We ran rev-vdW-DF2 on the band of the S-H stretch of weakly hydrogen-bonded SH bonded to Ge (mixed with the S-H stretch of SH bonded to Ge; one mode per cell) at the reacting site before the step S-H* + Hf(NMe2)4 → S-Hf(NMe2)3* + HNMe2 on Ge(100)-(2×1) surface made up of H–Ge–Ge–SH dimers with all SH groups on one side of the row (in-plane cell area of 1.3 nm²) and found that its harmonic frequency ω is 2516 1/cm. When the band of the C-O stretch of CO bonded to Ru (the higher in wavenumber of 2 such; one mode per cell) at the reacting site before the step O-Ru(C5H5)(CO)2* + H2O → O-Ru(OH)(CO)2* + CpH (earlier: RuCpEt(CO)2 binds at O-H and loses Et as C2H6) on alpha-cristobalite SiO2 (101) surface carrying 4.9 × 10¹⁴ single silanols/cm² (in-plane cell area of 1.6 nm²) is calculated with PBEsol (remark: such values missed their lab check in r2SCAN+rVV10), the harmonic frequency ω is 2063 1/cm. When the band of the antisymmetric C-H stretch of CH3 bonded to Si (2 modes per cell) at the reacting site before the step SiMe3* → SiMe2* + Me* (earlier: SiMe3(NMe2) dissociates at its bond to NMe2) on adsorbate-free Ru(0001) (in-plane cell area of 1.0 nm²) is calculated with PBEsol (remark: such values missed their lab check in r2SCAN+rVV10), the intensity-weighted mean harmonic frequency is 3030 1/cm. We ran PBEsol on the band of the symmetric S-H stretch of hydrogen-bonded SH2 bonded to Zn (one mode per cell) at the reacting site after the step S-H* + MoO2Cl2 → S-MoO2Cl* + HCl on one-third dissociated H2S monolayer on zinc-blende ZnS(110) (one molecule per surface Zn, fragments SH and H) (in-plane cell area of 1.2 nm²) (remark: the product may have lower forms) and found that its harmonic frequency ω is 2177 1/cm. We ran r2SCAN+rVV10 on the band of the bend of OH bonded to three Al (the 3rd highest in wavenumber of 4 such; one mode per cell) at the reacting site after the step O-H* + HfCl4 → O-HfCl3* + HCl on hydroxylated α-Al2O3(1-102) surface with 4.1 terminal and 4.1 bridging OH groups per nm² (in-plane cell area of 1.2 nm²) (remark: such values missed their lab check in r2SCAN+rVV10; the product may have lower forms) and found that its harmonic frequency ω is 945 1/cm and its ν̃_harm with H replaced by ²H is 727 1/cm. We ran r2SCAN+rVV10 on the band of the As-H stretch of AsH2 bonded to Si (the lower in wavenumber of 2 such; one mode per cell) at the reacting site after the step AsH3(g) → AsH2* + H* (at the two atoms of one dimer (bare Si and bare C)) on bare silicon (001) surface with a 2×1 reconstruction (in-plane cell area of 2.4 nm²) (remark: the product may have lower forms) and found that its harmonic frequency ω is 2132 1/cm, its Morse-estimated fundamental ν01 is 2051 1/cm and its ν̃_harm with H replaced by ²H is 1517 1/cm. When the La_Hf-H_i complex in ferroelectric orthorhombic hafnium oxide (charge -2, C1 symmetry, local vibrational mode: the 2nd highest of 3) is calculated with PBEsol at r2SCAN's lattice, the harmonic frequency ω is 1166 1/cm. When the band of the C-H stretch of CH bonded to two C (2 modes per cell) at the reacting site after the step aniline → NHPh* + H* (aniline dissociates at a bond to H) on adsorbate-free Co(0001) (in-plane cell area of 0.8 nm²) is calculated with r2SCAN+rVV10 (remark: such values missed their lab check in r2SCAN+rVV10; the product may have lower forms), the intensity-weighted mean harmonic frequency is 3069 1/cm, the Morse-estimated fundamental ν01 is 2937 1/cm and the ν̃_harm with H replaced by ²H is 2264 1/cm. When the band of the bend of NH bonded to Hf and Si (mixed with the Si-N stretch of NH bonded to Hf and Si; Hf-N stretch of NH bonded to Hf and Si; one mode per cell) at the reacting site after the step N-H* + HfCl4 → N-HfCl3* + HCl on NH2/NH-terminated amorphous Si3N4 (4.3 NH2/nm², 4.3 NH/nm²) (in-plane cell area of 1.2 nm²) is calculated with PBEsol (remark: such values missed their lab check in r2SCAN+rVV10; one small patch, and a learned potential made the glass; the product may have lower forms), the harmonic frequency ω is 910 1/cm. When the O_Se-H_i complex in 2H-tungsten diselenide (P6_3/mmc, #194) (2H polytype, at the measured lattice, charge +1, C3v symmetry, local vibrational mode: the 2nd highest of 4, a bend or wag of H across its bond to O, 2-fold degenerate) is calculated with PBEsol, the harmonic frequency ω is 756 1/cm. When the O_P-Si_In complex in indium phosphide (charge +2, Cs symmetry, local vibrational mode: the 6th highest of 7 found about its light atoms, in a phonon gap) is calculated with r2SCAN (remark: its lab check passed, but had no case like this; the defect has a further local mode, which wasn't calculated), the harmonic frequency ω is 252 1/cm, the harmonic vibrational frequency with ¹⁸O substituted for ¹⁶O at the defect O atom is 249 1/cm and the wavenumber ν̃ in the harmonic approximation (Si-30 replacing Si-28 on the defect's Si site) is 252 1/cm. When the N_O-Li_i complex in zinc oxide (charge 0, Cs symmetry, local vibrational mode: the 6th highest of 6, mostly of atoms other than the defect's N and Li, in a phonon gap) is calculated with r2SCAN (remark: its lab check passed, but had no case like this), the harmonic frequency ω is 354 1/cm and the ¹⁸O-labelled mode wavenumber in the harmonic approximation (label replacing one ¹⁶O at 1.91 Å from the Li of the defect) is 340 1/cm. We ran rev-vdW-DF2 on the band of the rock of CH3 bonded to N (the 3rd highest in wavenumber of 3 such; one mode per cell) at the reacting site after the step Hf(NMe2)4 → Hf(NMe2)3* + NMe2* on bare GaN(10-10) (1.0 nm² cell) (remark: the product may have lower forms) and found that its harmonic frequency ω is 1042 1/cm. We ran rev-vdW-DF2 on the band of the skeletal bend at W bonded to S and 10 W (mixed with the skeletal bend at S bonded to C and three W; W-S stretch of S bonded to C and three W; one mode per cell) at the reacting site after the step EtSH → SEt* + H* (EtSH dissociates at a bond to H) on bare W(110) (1.1 nm² cell) (remark: such values missed their lab check in r2SCAN+rVV10; the product may have lower forms) and found that its harmonic frequency ω is 377 1/cm. When the band of the antisymmetric C-H stretch of CH3 bonded to N (the higher in wavenumber of 2 such; 2 modes per cell) at the reacting site before the step O-H* + O-SiMe2(NMe2)* → (O)2SiMe2* + HNMe2 (earlier: SiMe2(NMe2)2 binds at O-H and loses NMe2 as HNMe2) on amorphous InGaZnO4 with 6.9 OH per nm² (1.2 nm² cell) is calculated with rev-vdW-DF2 (remark: such values missed their lab check in r2SCAN+rVV10; one small patch, and a learned potential made the glass), the intensity-weighted mean harmonic frequency is 3014 1/cm. We ran r2SCAN on the C_As-H_i complex in aluminum arsenide (charge -2, C2v symmetry, local vibrational mode: the 2nd highest of 14) and found that its harmonic frequency ω is 1237 1/cm, its harmonic vibrational frequency (64-site supercell, single k-point) is 1233 1/cm, its ω_harm (defect H → D) is 895 1/cm and its ω_harm (¹²C → ¹³C at the defect's C) is 1235 1/cm. When N on O's site next to interstitial H in alpha-quartz GeO2 (P3121) (charge +1, C1 symmetry, local vibrational mode: the 3rd highest of 3, an asymmetric Ge-N-Ge stretch, in a phonon gap) is calculated with HSE06 at r2SCAN's lattice (remark: its lab check passed, but had no case like this), the harmonic frequency ω is 667 1/cm. We ran r2SCAN+rVV10 on the band of the skeletal bend at CH bonded to two C and three Mo (mixed with the symmetric Mo-C stretch of CH bonded to two C and three Mo; the 4th highest in wavenumber of 5 such; one mode per cell) at the reacting site after the step Pt(MeCp)Me3 → Pt(MeCp)Me2* + Me* on bare Mo(110) (1.1 nm² cell) (remark: such values missed their lab check in r2SCAN+rVV10; other bonds also changed, which the equation doesn't show; the product may have lower forms) and found that its harmonic frequency ω is 365 1/cm and its ν̃_harm with H replaced by ²H is 334 1/cm. We ran rev-vdW-DF2 on the band of the skeletal bend at C bonded to Co, Ir and O (mixed with the skeletal bend at Co bonded to six C and three Ir; skeletal bend at Ir bonded to C, Co and 9 Ir; the 2nd highest in wavenumber of 3 such; one mode per cell) at the reacting site after the step CoCp(CO)2 → Co(C5H5)(CO)* + CO* on adsorbate-free Ir(111) (in-plane cell area of 1.0 nm²) (remark: such values missed their lab check in r2SCAN+rVV10; the product may have lower forms) and found that its harmonic frequency ω is 440 1/cm. We ran PBEsol on the band of the As-Si stretch of Si bonded to As and three C (one mode per cell) at the reacting site after the step SiMe3(NMe2) → SiMe3* + NMe2* on bare GaAs(110) surface (in-plane cell area of 1.4 nm²) (remark: the product may have lower forms) and found that its harmonic frequency ω is 325 1/cm. When Si on Y's site next to a vacancy of O in cubic Y2O3 (Ia-3) (charge -1, C1 symmetry, local vibrational mode: the highest of 2, an asymmetric O-Si-O stretch) is calculated with HSE06 at r2SCAN's lattice (remark: its lab check passed, but had no case like this), the harmonic frequency ω is 718 1/cm. We ran HSE06 at r2SCAN's lattice on Al on In's site next to N on O's site in bixbyite In2O3 (Ia-3) (charge 0, C1 symmetry, local vibrational mode: the 2nd highest of 3, in a phonon gap) (remark: its lab check passed, but had no case like this) and found that its harmonic frequency ω is 274 1/cm. We ran HSE06 at r2SCAN's lattice on C on O's site next to Ga on Hf's site in HfZrO4 (Pc) (polar orthorhombic phase, Hf and Zr in alternate (001) planes, charge +3, at a 3-fold site of O, C1 symmetry, local vibrational mode: the 2nd highest of 4) (remark: its lab check passed, but had no case like this; the structure may be metastable in r2SCAN) and found that its harmonic frequency ω is 1001 1/cm. When the v_Te-H_i complex in cadmium telluride (charge -1, C2v symmetry, local vibrational mode: the 2nd highest of 3, a bend or wag of H across its bonds to Cd and Cd) is calculated with r2SCAN (remark: the cell may be too small), the harmonic frequency ω is 573 1/cm, the harmonic vibrational frequency (64-site supercell, single k-point) is 563 1/cm and the ω_harm (defect H → D) is 407 1/cm. When a gain peak (mostly the N-H stretch of NH bonded to three Al) in the infrared difference spectrum (after less before, reacting groups only, field normal to the surface, 20 cm-1 line width) of the step N-H* + N-Hf(NH2)3* → (N)2Hf(NH2)2* + NH3 (earlier: HfCl4 binds at N-H and loses Cl as HCl, then NH3 replaces the grafted group's Cl with NH2, releasing HCl (three times)) on AlN(10-10) with 1 ML NH2 atop surface Al and 1 ML H atop surface N (one per site) (in-plane cell area of 0.9 nm²) is calculated with r2SCAN+rVV10 (remark: the product may have lower forms), the harmonic frequency ω is 3356 1/cm.